Calculated properties

| Formula | Symmetry | Case | Functional | Remark | Result |
|---|---|---|---|---|---|
| amorphous InGaZnO4 (cooled at 3 K/ps) | - | O atom (bonded to 1 In, 1 Ga and 1 Zn; 3.13 Å from the defect) at interstitial H (charge -1; as a hydroxyl; nearest metals Zn at 2.4 Å, Ga at 2.5 Å, In at 2.6 Å, In at 2.7 Å and Zn at 3.0 Å) | DFT (r2SCAN) | not checked against measurements; a learned potential made the glass; it may ionize in a larger cell; metals trap two of the electrons, and in HSE06 such forms are almost never as stable as charge +1; includes a lasting rearrangement of the glass; without the cell's charged background, about 0.2 eV higher per unit of positive charge; with the core hole its sign may differ | initial-state contribution to the O 1s binding energy shift from the average over O atoms in the defect-free film -0.15 eV; initial-state chemical shift of the O 1s XPS binding energy from the same atom's defect-free value 0.14 eV |
| antipolar orthorhombic (Pbca) ZrO2 with Ca on 3.12% of the cation sites and compensating vacancies on 1.56% of the O sites | - | clamped to the polar phase's (111) plane at +1% biaxial strain, in its own lowest orientation, one quasi-random Zr31CaO63 cell | HSE06 on r2SCAN+rVV10 geometries | not checked against measurements | calculated electronic band gap (counting any defect levels) 5.18 eV |
| polar orthorhombic (Pca21) HfO2 with La on 3.12% of the cation sites and Ta on 3.12% of the cation sites | - | stress-free, one quasi-random Hf30LaTaO64 cell, lowest unconstrained path found for polarization reversal in 32 formula units | DFT (r2SCAN) | not checked against measurements | switching barrier E_b 63.0 meV per formula unit |
| amorphous In-Ga-O with In:Ga = 1:1 | - | O atom (bonded to 3 In; to 3 In and 1 Ga without the defect; 3.04 Å from the defect) at an O vacancy holding one H (charge -1; as H on metal; the missing O was bonded to 4 In; nearest metals In at 2.1 Å, In at 2.3 Å, In at 2.3 Å, In at 2.6 Å and Ga at 3.1 Å) | LAK on r2SCAN geometries | such values missed their lab check; a learned potential made the glass; it may ionize in a larger cell; metals trap two of the electrons, and in HSE06 such forms are almost never as stable as charge +1 | NQCC C_Q for ¹⁷O 3.71 MHz |
| zinc-blende GaAs | F-43m, cubic | pair made of a gallium vacancy and arsenic-site oxygen, spin-1/2 center with charge -1, near-Cs symmetry | r2SCAN on HSE06 geometries | - | total spin population on the As atoms 0.84 electrons; total spin population on the Ga atoms 0.15 electrons; total spin population on the O atoms 0.00 electrons |
| VO2⁻ formation by electron attachment to gas-phase VO2Br with loss of a neutral bromine atom | - | - | PBE0-D3(BJ)//ωB97X-D3(BJ) | not checked against measurements; the double hybrid and the other functionals disagree | thermodynamic threshold energy at 0 K 1.56 eV |
| Ge–Ge bond-breaking reaction between OH⁻ and GeH(GeH3)(SiH3)-GeH3, a cluster model for SiGe, in water | - | 3 extra explicit H2O, [etchant] = 1 M, direct route, no adduct | r2SCAN-D4/SMD//B3LYP-D4 | this method missed its lab check; the change with temperature is unreliable; ωB97M-V's barriers for Ge and SiGe are far above those from measured etch rates | decadic logarithm of the Eyring–Polanyi rate per bond in s⁻¹ at 80 °C with etchant at 1 mol dm⁻³ -3.3 |
| non-crystalline In–Ga–Zn oxide with [In]:[Ga]:[Zn] = 2:3:1 | - | Ga atom (neighbours O at 1.84, 1.87 and 1.94 Å; H at 1.61 Å; nearest metal Ga at 2.96 Å; 1.61 Å from the defect) at an O vacancy holding one H (charge +1; as H on metal; the missing O was bonded to 1 In and 2 Ga; nearest metals Ga at 1.7 Å, In at 2.0 Å, Ga at 2.8 Å, Ga at 2.9 Å and Ga at 3.3 Å) | LAK on r2SCAN geometries | such values missed their lab check; a learned potential made the glass; the sign means little, as η is near 1 | ⁷¹Ga quadrupole coupling constant (C_Q) -14.5 MHz; quadrupole asymmetry parameter η 0.99 |
| free pair of neutral oxygen and magnesium atoms | - | lowest electronic state identified | scalar-relativistic r2SCAN | - | HOMO level at 0.3 Å separation -7.71 eV; HOMO level at 0.35 Å separation -6.81 eV; HOMO level at 0.4 Å separation -5.72 eV; HOMO level at 0.45 Å separation -5.10 eV; HOMO level at 0.5 Å separation -4.78 eV; HOMO level at 0.6 Å separation -4.53 eV |
| α-quartz SiO2(0001) with 9.7 geminal silanols per nm² | - | etch step (*O)SiF3 + NH3(g) → *OH + SiF3(NH2)(g) (NH3 breaking the last Si-O back bond; once the site has reacted with 1 HF), 1.44 nm² cell | transition-state theory on HSE06-D3(BJ)//r2SCAN+rVV10 with a CCSD(T) cluster correction | r2SCAN+rVV10 missed its lab check on barriers; a higher saddle may lie on the way; the products lie above the transition state | log₁₀[r(1 Torr, 250 °C)/s⁻¹] for reaction from the gas phase (r per free site) -5.4; log₁₀[r(1 Torr, 600 °C)/s⁻¹] for reaction from the gas phase (r per free site) -2.3; log10 of the rate constant in s⁻¹ for reaction from the adsorbed state at 25 °C -12.5; log10 of the rate constant in s⁻¹ for reaction from the adsorbed state at 250 °C -1.9; log10 of the rate constant in s⁻¹ for reaction from the adsorbed state at 600 °C 3.6 |
| (La,Y):ZrO2, tetragonal P42/nmc, 3.12% La plus 3.12% Y cation-site substitution with compensating vacancies on 1.56% of O sites | - | cell and ions relaxed to zero stress, single Zr30LaYO63 SQS cell | r2SCAN+rVV10 | - | mean La charge state from Bader partitioning, positive for electron loss 2.14 e; mean Zr charge state from Bader partitioning, positive for electron loss 2.69 e; mean Y charge state from Bader partitioning, positive for electron loss 2.27 e; mean O charge state from Bader partitioning, positive for electron loss -1.35 e |
| [Sb(C2H4NO2)(OH)2(H2O)](aq) | - | roughly square pyramidal, singlet, ligand bound by 1 amine N and 1 carboxyl O; ligand, in any protonation state: glycinate | B3LYP-D4/C-PCM with 12 explicit outer waters | a species may have a lower form | average distance from antimony to the coordinated carboxyl oxygen 2.179 Å; mean Sb–N_amine distance 2.464 Å; mean Sb–O(hydroxido) bond length 2.058 Å; mean Sb–O(aqua) distance 2.833 Å; number of H-bonds donated to outer-shell waters 6; hydrogen-bond number N_HB (donor: outer waters, acceptor: solute) 6 |
| free pair of neutral rhodium and palladium atoms | - | lowest state found, E(AB) − E(A) − E(B) | scalar-relativistic ωB97M-V | not checked against measurements | two-body interaction energy at 0.35 Å separation 8241.7 eV; two-body interaction energy at 0.4 Å separation 5642.8 eV; two-body interaction energy at 0.45 Å separation 4021.4 eV; two-body interaction energy at 0.5 Å separation 2964.5 eV; two-body interaction energy at 0.6 Å separation 1691.6 eV; two-body interaction energy at 0.7 Å separation 976.0 eV |
| the reaction acac* → CH3C(O)CHC(CH2)O* + H* on Ru(10-11) | - | acac: acetylacetonate | harmonic transition-state theory on r2SCAN+rVV10//rev-vdW-DF2 | the same calculation in rev-vdW-DF2 missed its lab check on barriers | log10(k_1/s⁻¹), forward step, T = 200 °C 12.3; log10(k_1/s⁻¹), forward step, T = 300 °C 12.4; log10(k_1/s⁻¹), forward step, T = 400 °C 12.5; log10 of the reverse rate coefficient in s⁻¹ per surface site at 300 °C, for unit coverages of the reacting species 6.2 |
| surface reaction ZnF(ads) → Zn(ads) + F(ads) on Ir(111) | - | - | r2SCAN+rVV10//rev-vdW-DF2 | the same calculation in rev-vdW-DF2 missed its lab check | forward barrier E_a,fwd, referenced to the adsorbed reactant 0.88 eV |
| H–Si(110) (every top-layer Si singly H-terminated) | - | reaction Si-H* + SiH3Cl → Si-Cl* + SiH4, cell footprint 1.25 nm², gas pressure set to 10 Pa | transition-state theory on ωB97M-V//r2SCAN+rVV10 | r2SCAN+rVV10 missed its lab check on sticking probabilities | lg(r_net / s⁻¹) per site, competing pathways excluded, T = 150 °C -20.9; lg(r_net / s⁻¹) per site, competing pathways excluded, T = 250 °C -16.8; lg(r_net / s⁻¹) per site, competing pathways excluded, T = 350 °C -13.9; lg(r_net / s⁻¹) per site, competing pathways excluded, T = 450 °C -11.8 |
| adsorbed CO on Mo(110) with preadsorbed C at 8.9 atoms/nm² | - | 1.12 nm² surface supercell | optB88-vdW//rev-vdW-DF2 | the same calculation in rev-vdW-DF2 missed its lab check on clean surfaces; the surface itself rearranges; the layer rearranges into a higher form than its reference, and a lower one may exist; the layer has a lower arrangement that the search missed; may include a further rebuilding of the surface | adsorption energy, with more negative values meaning stronger binding -2.23 eV; adsorption energy penalty vs. the clean surface (positive = weaker binding) -0.32 eV |
| pristine RuAl(110) | - | N atom (in H4NSi3; bonded to 3 Si) of reacted trisilylamine (split into H4NSi3 (on Al and Ru) and 5 × H (on Ru)), coverage = 1.00/nm2 | RPBE ΔSCF on r2SCAN+rVV10 geometries | not checked against measurements; other products may be lower | shift in N 1s core ionisation energy (binding energy plus adsorbate-free surface work function) relative to nitrogen attached to 3 Si in SiH3(NSi2H6) gas -2.89 eV |
| fragmentation of an isolated SnCl2(NH2)2 molecule into SnCl2(NH2)⁻ and NH2 upon electron attachment | - | - | CCSD(T)//ωB97X-D3(BJ) | not checked against measurements | thermodynamic threshold energy at 0 K -0.33 eV |
| gas-phase reaction AlH3(NMe3) + NH3 → AlH2(NH2)(NMe3) + H2 | - | - | ωB97M-V//PBE0-D3(BJ) | not checked against measurements; the barrier from the reactants' complex may be much higher | ΔH‡ (298 K), one step, relative to separated reactants 71.6 kJ/mol; one-step free-energy barrier at T = 298 K and p = 1 bar, measured from the isolated reactants 114 kJ/mol; one-step free-energy barrier at T = 500 K and p = 1 bar, measured from the isolated reactants 143 kJ/mol; one-step free-energy barrier at T = 700 K and p = 1 bar, measured from the isolated reactants 172 kJ/mol |
| amorphous Si4O5N2 | - | one triplet O2 molecule, at one cell's lowest site, centred 2.97 Å from the nearest atom of the undisturbed glass, closest contact O to O 2.94 Å, at rest | r2SCAN+rVV10 | a learned potential made the glass; the search can miss sites where the gas takes an electron or reacts | net molecular charge (Bader) -0.02 e; integrated spin density on the molecule divided by the free-molecule value 0.99; intramolecular bond distance 1.225 Å; maximum displacement d_max of any glass atom 0.02 Å; energy cost of deforming the glass 0.00 eV |
| Hf0.5Zr0.5O2 (Pca2₁) doped with Ge at 6.25% of the cation sublattice | - | Hf15Zr15Ge2O64 SQS (one configuration), (001) film strained biaxially by -1%, collective polarization reversal with role reversal of polar and spacer layers | r2SCAN+rVV10 | - | transition-state cell volume normalized per cation site 32.96 Å^3; calculated electronic band gap (at the transition state) 4.60 eV |
| the gas-phase reaction Y(iPr-fmd)3 + H2O → Y(OH)(iPr-fmd)2 + HiPr-fmd | - | iPr-fmd: N,N'-diisopropylformamidinato | transition-state theory on ωB97M(2)//ωB97M-V | not checked against measurements; the saddle lies below the separated products; the reactants first form a complex; the barrier from the reactants' complex may be much higher | log10 of the reaction frequency per molecule (s⁻¹) in 100 Pa of co-reactant at 200 °C 6.4; log10 of the reaction frequency per molecule (s⁻¹) in 100 Pa of co-reactant at 300 °C 5.8; log10 of the reaction frequency per molecule (s⁻¹) in 100 Pa of co-reactant at 400 °C 5.4 |
| gaseous Ru(dmae)2 | - | dmae: 2-dimethylaminoethoxo | PBE0-D3(BJ) | a ground state's spin is unsure | ΔE(BS singlet − triplet) 10.8 kJ/mol |
| Br⁻ formation from gaseous BBr3 by electron-induced ion-pair dissociation, leaving BBr2⁺ | - | - | PBE0-D3(BJ)//ωB97X-D3(BJ) | not checked against measurements | thermodynamic threshold energy at 0 K 8.15 eV |
| P42/nmc tetragonal Hf0.5Zr0.5O2, Cr on 6.25% of cation sites, compensating O vacancies on 1.56% of O sites | - | cell and ions relaxed to zero stress, single Hf15Zr15Cr2O63 SQS cell | r2SCAN+rVV10 | this method missed its lab check; the tetragonal cell is distorted, and is tetragonal only on average | one third of the trace of the static dielectric tensor at fixed strain 35.6; smallest principal component of the clamped static dielectric tensor 19.6; intermediate principal value of the clamped static dielectric tensor 38.7; largest principal low-frequency dielectric constant, clamped (fixed strain) 48.4 |
| Ti in place of one Si atom 2.1 Å below the Sc-terminated ScSi(010) surface | - | axes c < a < b, Ti relaxes off the site | RPBE on rescaled rev-vdW-DF2 geometries | the same calculation in rev-vdW-DF2 missed its lab check on pure metals; a host atom moved far off its site | E_sub (Ti replacing Si, solid Ti and Si as references) 2.77 eV |
| nitrogen at the coincidence-lattice interface of molybdenum (110) with the oxygen-terminated (0001) face of α-quartz SiO2 | - | most stable interstitial configuration, interfacial area of 1.19 nm² per solute, 17:6 surface-cell matching, rotated 4.7°, strains of -0.9% and -4.3% applied to SiO2 | DFT (r2SCAN) | not checked against measurements; an idealized interface, with no sites tried inside the SiO2; the partner has distorted | segregation energy with respect to the interstitial solute in bulk Mo (negative if bound) -1.70 eV |
| antipolar o-ZrO2 (100) film (Pbca, freestanding, 6 cation layers thick) | - | hkl in the 10.1 × 5.3 × 5.1 Å cell setting, 2 HCl/27 Å² adsorbed on each face | LDA on r2SCAN+rVV10 geometries | not checked against measurements | surface energy per unit area (mean of both faces, relative to the crystal and free HCl at 0 K) -0.55 J/m2; energy with respect to the bulk monoclinic (P21/c) phase and isolated HCl at 0 K -126.2 meV per cation; bulk energy of the parent phase with respect to monoclinic P21/c bulk 26.4 meV per cation; integral adsorption energy per HCl, starting from the uncovered film (negative for exothermic uptake) -2.086 eV |
| substitutional O at a top-layer Ni site of the Ni-terminated δ-Ni2Si(100) surface | - | O relaxes to an off-site position, axes chosen so that b < a < c | BEEF-vdW on rescaled rev-vdW-DF2 geometries | the same calculation in rev-vdW-DF2 missed its lab check on pure metals; the clean slab may be magnetic | reaction energy for replacing one Ni with O, consuming H2O(g) and forming H2(g) and ferromagnetic Ni(s) 0.50 eV |
| hexagonal ZnO (P63mc) with Br substituting for 2.78% of the O atoms (1.2×10²¹ cm⁻³) | - | periodically repeated neutral dopants, lattice constants fixed at the undoped r2SCAN values, no SOC | DFT (r2SCAN) | not checked against measurements | host-core-aligned shift of the valence band maximum (VBM) with doping 0.002 eV; unfolded spectral weight of the valence band maximum 92 %; Br contribution to the valence band maximum 0.4 %; CBM energy of the doped crystal relative to the pristine CBM, after alignment at the host cores 0.011 eV; CBM spectral weight 97 %; CBM weight on Br 0.9 % |
| brookite TiO2(001) (Pbca, free-standing slab, 6 cation layers) | - | hkl in the 9.2 × 5.4 × 5.1 Å cell setting, 3 H2O/50 Å² adsorbed on each face | r2SCAN+rVV10 | not checked against measurements; these methods wrongly put other TiO2 phases below rutile | energy above the bulk rutile polymorph (P42/mnm) plus free H2O at 0 K 7.4 meV per cation; bulk energy of the corresponding polymorph with respect to rutile (P42/mnm) -15.8 meV per cation |